Crystal	Space group	Theory	Remark	Electron effective mass [m₀]
Li3BaSr2P3	#155	DFT (r2SCAN)	doubtful	0.22
Sr2SnTe3Se	#40	N12	-	0.40
K2AlInO4	P2/m	r2SCAN+D3(BJ)	-	0.36
BaLaCuS2Se	#63	DFT-PBEsol	-	0.78
Mg2HgZnTe4	#156	DFT (r2SCAN)	-	0.12
InGaBi2S2	#8	BEEF-vdW	-	0.18
NaPdO6Br	P312	DFT-PBEsol	-	1.32
RbRhS2	R-3m	M11-L	-	0.44